PBE predicts that the (010) surface of NbVP2 in Imm2 (8.2 Å film) has a mean distance to the nearest neighbour of 2.416 Å, a distance between the film's outermost nuclei of 6.607 Å and a shortest distance between two atoms of 2.356 Å.
LDA gives the (110) GaSb surface (8.6 Å thick layer) a mean distance to the nearest neighbour of 2.608 Å, a distance between the film's outermost nuclei of 6.987 Å and a shortest distance between two atoms of 2.596 Å.
PBE predicts that the (100) ε-Ti2N surface (9.9 Å thick layer) has a mean distance to the nearest neighbour of 2.054 Å, a distance between the film's outermost nuclei of 8.879 Å and a shortest distance between two atoms of 1.977 Å.
PBE+D3(BJ) predicts that a sheet of InGaS2 in R3m (2 layers) has a mean distance to the nearest neighbour of 2.443 Å, a height between the outermost atoms of 12.86 Å and a mean spacing of the layers of 7.913 Å.
r²SCAN gives the (010) surface of Ta3WMo2 in Amm2 (8.0 Å film) a mean distance to the nearest neighbour of 2.594 Å, a distance between the film's outermost nuclei of 6.275 Å and a shortest distance between two atoms of 2.442 Å.
PBE predicts that the (100) TiZrO4 surface in #119 (7.8 Å thick layer) has a mean distance to the nearest neighbour of 1.920 Å, a distance between the film's outermost nuclei of 6.651 Å and a shortest distance between two atoms of 1.778 Å.
PBE gives the (311) surface of NiAs2 in Fm-3m (8.8 Å film) a mean distance to the nearest neighbour of 2.434 Å, a distance between the film's outermost nuclei of 7.444 Å and a shortest distance between two atoms of 2.358 Å.
PBE gives a thin film exposing the (010) face of AlGa2P3 (~12 Å thick ({110} of the parent cubic lattice), outermost P replaced by Sb) a mean distance to the nearest neighbour of 2.396 Å, a height between the outermost atoms of 10.97 Å and a distance from a replaced site to the nearest atom of the rest of the film of 2.569 Å.
PBE predicts that the (001) Al surface (22.2 Å thick layer) has a mean distance to the nearest neighbour of 2.854 Å, a distance between the film's outermost nuclei of 20.24 Å and a shortest distance between two atoms of 2.849 Å.
PBE gives the (101) surface of CuO in P42/mmc (5.1 Å film) a mean distance to the nearest neighbour of 1.859 Å, a distance between the film's outermost nuclei of 3.591 Å and a shortest distance between two atoms of 1.833 Å.
PBEsol gives the (100) marcasite-type CuSe2 surface (7.5 Å thick layer) a mean distance to the nearest neighbour of 2.369 Å, a distance between the film's outermost nuclei of 6.854 Å and a shortest distance between two atoms of 2.350 Å.
LDA predicts that the (001) monoclinic AlGaO3 surface (11.0 Å thick layer) has a mean distance to the nearest neighbour of 1.828 Å, a distance between the film's outermost nuclei of 9.653 Å and a shortest distance between two atoms of 1.801 Å.
PBE gives a thin film exposing the (010) face of ZrCaSi2 (around 8 Å in thickness, indices relative to the ordered structure's axes, outermost Ca exchanged for Ba) a mean distance to the nearest neighbour of 2.669 Å, a height between the outermost atoms of 7.667 Å and a distance from a replaced site to the nearest atom of the rest of the film of 3.228 Å.
PBEsol predicts that the (11-20) CuCo surface in #187 (6.1 Å thick layer) has a mean distance to the nearest neighbour of 2.355 Å, a distance between the film's outermost nuclei of 4.906 Å and a shortest distance between two atoms of 2.276 Å.
PBEsol predicts that the (100) AlGa4P4As surface in #44 (3.9 Å thick layer) has a mean distance to the nearest neighbour of 2.300 Å, a distance between the film's outermost nuclei of 3.209 Å and a shortest distance between two atoms of 2.278 Å.
PBEsol gives the (100) VTiO4 surface in #65 (6.4 Å thick layer) a mean distance to the nearest neighbour of 1.820 Å, a distance between the film's outermost nuclei of 6.054 Å and a shortest distance between two atoms of 1.728 Å.